DFT results

When a (010)-oriented surface of HfPtGe2 (space group Pmn21) (11.5 Å thick film) is calculated with PET-OMAD-S (machine-learned potential), the E_surf is 1.32 J/m2.